DFT results

GaN (wurtzite), Mg content 25% and Si content 25% of cation sites, zero stress, one Ga24Mg12Si12N48 special quasirandom structure (SQS) by r2SCAN+rVV10 -> average effective coordination number of Ga 3.9, average bond length of Ga 1.938 Å, average effective coordination number of Mg 3.9, average bond length of Mg 2.037 Å, average effective coordination number of Si 3.7, average bond length of Si 1.761 Å
gas-phase reaction Hf(CH3O)(MeCp)2(CH3) + B(OH)(OSiH3)2 → Hf(OB(OSiH3)2)(CH3O)(MeCp)(CH3) + MeCpH, second reactant: a molecular model of boron's hydroxyl; surface modeled: silica; MeCpH: 1-methylcyclopentadiene by ωB97X-D3(BJ) -> ΔS‡(298 K, 1 bar) relative to separated reactants on the singlet surface -207.1 J/(mol K), ZPE contribution to ΔH‡ relative to the separated reactants on the singlet surface -11.3 kJ mol⁻¹
cyclo[CCHCH2CH(O)CHCH]* + O* → cyclo[CCHCHCH(O)CHCH]* + OH* on Ru(10-15) by rev-vdW-DF2 -> C-H separation at the saddle point for the dissociating bond 1.49 Å, transition-state H–O distance for the bond being formed 1.15 Å, rigid-slab imaginary frequency at the first-order saddle point, given as a positive number 1188 cm-1, net atomic Bader charges summed over the adsorbate in the transition state -1.61 e, ZPE(TS) − ZPE(reactant state) -0.15 eV
InGaZnO4 (amorphous), O atom (neighbours In at 2.07 Å (which has 5 O), Zn at 2.08 Å (4 O), In at 2.12 Å (5 O); 2.0 Å from the defect) at an O vacancy holding one H (charge -1; as H on metal; the missing O was bonded to 3 In and 1 Zn; nearest metals Zn at 1.5 Å, Zn at 1.7 Å, Zn at 1.8 Å, Zn at 2.4 Å and Zn at 3.2 Å) by LAK on r2SCAN geometries (remark: such values missed their lab check; a learned potential made the glass; metals trap two of the electrons, and in HSE06 such forms are almost never as stable as charge +1; includes a lasting rearrangement of the glass; the sign means little, as η is near 1) -> C_Q (e²qQ/h) of ¹⁷O -2.17 MHz, asymmetry η_Q of the quadrupole coupling tensor 0.83
low quartz (SiO2), Se_O, lowest-energy configuration for each charge state by DD-r2SCAN (remark: not checked against measurements) -> V_rel (q = +1, E_F = VBM) 21.2 Å³, V_rel (q = +1, E_F = CBM) 41.8 Å³
In2O3 (amorphous), In atom (bonded to 6 O; to 5 O without the defect; 3.10 Å from the defect) at interstitial H (charge -1; as H on metal; nearest metals In at 1.7 Å, In at 2.0 Å, In at 3.0 Å, In at 3.1 Å and In at 3.1 Å) by HSE06 on r2SCAN geometries (remark: such values missed their lab check, which had only other elements; a learned potential made the glass; usually not the lowest form at this charge; includes a lasting rearrangement of the glass) -> QCC C_Q for In-115 367 MHz
unsupported r-HfO2(111) film (R3, 3 cation layers), indexed with a = 5.1 Å, b = 5.1 Å, c = 5.1 Å, no adsorbates, positive and negative faces defined by the polarization of the unrelaxed slab by one-shot HSE06 on r2SCAN+rVV10 orbitals and geometries (remark: not checked against measurements; the film left that phase as it relaxed, and what it became depends on the search) -> surface excess energy per unit area relative to the parent crystal, averaged over both sides 1.023 J m⁻², energy difference E − E_m (m: bulk monoclinic P21/c phase) 679.7 meV per cation
electron-impact ion-pair formation from gas-phase RuCl2(OH) yielding RuCl2⁺ and OH⁻ by B2GP-PLYP-D3(BJ)//ωB97X-D3(BJ) (remark: not checked against measurements; a ground state's spin is unsure) -> thermodynamic threshold energy at 0 K 10.38 eV
reaction H2* → 2 H* on Al-terminated θ-CuAl2(001) by optB88-vdW//rev-vdW-DF2 (remark: the same calculation in rev-vdW-DF2 missed its lab check) -> activation energy (E_a) relative to the adsorbed reactant state 0.68 eV, E_TS relative to the gas-phase reactant 0.61 eV
tetragonal BaTiO3 (space group P4mm), Ru_Ba by r2SCAN meta-GGA (remark: the perfect host is probably unstable at 0 K) -> minimum Ru–O interatomic distance in charge state -2 2.09 Å, off-centre displacement of the Ru atom at charge -2 1.69 Å
third transition state in the aqueous cleavage of the Ge-Si bond of Ge(SiH3)(OH)2-SiH3 (a cluster model of SiGe) by water (helped by ethylenediamine), 3 further explicit waters, etchant at 1 mol/L, associative path; at this point: H transfer by ωB97M-V/SMD//B3LYP-D4 -> central Ge atomic charge (IAO) 1.29 e, leaving-silicon IAO charge -0.04 e
tetragonal Hf0.5Zr0.5O2:Y,Ta (P42/nmc, 6.25% Y and 6.25% Ta relative to all cations), ε_xx = ε_yy = -2% referred to the polar phase's (001) plane, this phase's own lowest-energy orientation, one SQS realization, Hf14Zr14Y2Ta2O64 by r2SCAN meta-GGA (remark: not checked against measurements; the tetragonal cell is distorted, and is tetragonal only on average) -> ε_∞ (mean) 4.80